Calculated properties

| Compound | Symmetry | System | experiment | Theory | Remark | Result |
|---|---|---|---|---|---|---|
| ZrTiS2Se2 | - | sheet, +1% uniaxial strain along a shortest lattice vector | - | PBEsol | - | energy relative to the unstrained cell 0.472 meV/atom; uniaxial stress, positive in tension 0.598 N/m |
| orthorhombic AgCoB₂ | Amm2, #38 | - | - | PBE | - | volume 10.3 Å³ per atom |
| xifengite (Fe₅Si₃) | - | -2.4% biaxial strain in the (0001) plane | unstrained Fe5Si3 (D8_8 (Mn5Si3 type), P63/mcm): ordered moment = 1.05 μB (for Fe, 0 K, 4d site) | LDA | - | density of states within about 0.4 eV of the Fermi level 0.858 states/eV per atom; spin polarisation near the Fermi level -39.38 %; largest spin moment on one atom 1.746 μB |
| FeBr₂ | - | sheet, +2% biaxial strain in its plane | - | MACE-MPA-0 (machine-learned potential) | - | energy relative to the unstrained cell 4.196 meV/atom; mean in-plane stress, positive in tension 0.779 N/m |
| tetragonal ordered Sn₀.₅Ge₀.₅Te | P4/mmm, #123 | +3% biaxial strain in the (001) plane | - | r2SCAN | - | volume 31.3 Å³ per atom |
| monoclinic TiWHf₂O₈ | Pm, #6 | -0.8% biaxial strain in the (001) plane | - | revPBE | - | density of states within about 0.4 eV of the Fermi level 0.330 states/eV per atom; spin polarisation near the Fermi level 33.61 %; largest spin moment on one atom 0.403 μB |
| antifluorite Mg2Ge | Fm-3m | on the lattice of Mg2Si | unstrained Mg2Ge (Fm-3m): C11 = 117.9 GPa, C12 = 23 GPa | r2SCAN | doubtful | elastic constant C11 129.6 GPa; elastic constant C12 25.20 GPa; Poisson's ratio (Hill average) 0.168; longitudinal speed of sound in a polycrystal 6.365 km/s |
| monoclinic SbGaAs₂ | Cm, #8 | - | - | SCAN | - | density of states within about 0.4 eV of the Fermi level 0.266 states/eV per atom |
| trigonal SnCs₂SiO₄ | P-3m1, #164 | - | - | PBEsol | - | theoretical band gap 0.00 eV |
| cubic Cr₃TiN₄ | Pm-3m, #221 | - | - | PBEsol | not the ground state | lowest optical phonon at the zone centre (negative if imaginary) 151.9 cm⁻¹ |
| hexagonal Ta₃C₂ | P6₃/mmc, #194 | - | - | PBE | - | density of states within about 0.2 eV of the Fermi level 0.598 states/eV per atom |
| hexagonal Ge₂SiC | P-6m2, #187 | - | - | r2SCAN+D3(BJ) | - | volume 21.9 Å³ per atom |
| monoclinic AlInSc₂N₄ | Cm, #8 | - | - | PBE | - | electron effective mass 0.53 electron masses |
| monoclinic ZrGeSi₂O₈ | C2/m, #12 | - | - | r2SCAN | - | electron effective mass 1.10 electron masses |
| AlGa5P6 | Cm | - | - | revPBE | - | theoretical band gap 1.70 eV |
| tetragonal HfSc₂SrO₆ | P4/mmm, #123 | at 3 GPa | - | PBEsol | - | theoretical smallest direct gap 1.707 eV |